Computed values

When a (110)-oriented surface of CuAgY (I4mm, tetragonal) (5.0 Å thick layer) is calculated with DFT (r2SCAN), the γ_surf is 0.99 J/m².

When a (10-10)-oriented surface of γ-MnSe (7.2 Å thick layer) is calculated with PET-OMat-S+D3(BJ) (machine-learned potential) (remark: not the ground state), the γ_surf is 0.55 J/m².

When a (010)-oriented surface of Zn2Hg3Se2Te3 (Cm, monoclinic) (4.3 Å thick layer) is calculated with PET-OMAD-S (machine-learned potential), the γ_surf is 0.17 J/m².

When a (100)-oriented surface of ordered Ga0.8Al0.2Sb (I-4m2, tetragonal) (8.7 Å thick layer) is calculated with PET-OMAD-S (machine-learned potential), the γ_surf is 0.53 J/m².

We ran SevenNet-l3i5 (machine-learned potential) on a (100)-oriented surface of ZrCa2O4 (Pbam, orthorhombic) (8.5 Å thick layer) and found that its γ_surf is 1.24 J/m².

We ran DFT (r2SCAN) on a (001)-oriented surface of Pt8Ir (I4/mmm, tetragonal) (7.8 Å thick layer) and found that its γ_surf is 2.10 J/m².

When the (10-10) surface of NbPdSi (P-62m) (14.8 Å film) is calculated with hybrid DFT (HSE06) (remark: doubtful: it includes the strain energy of another functional's geometry), the γ_surf is 2.06 J/m².

We ran DFT (PBEsol) on a (110)-oriented surface of Al2CuCo3 (P4mm, tetragonal) (5.9 Å thick layer) and found that its γ_surf is 2.11 J/m².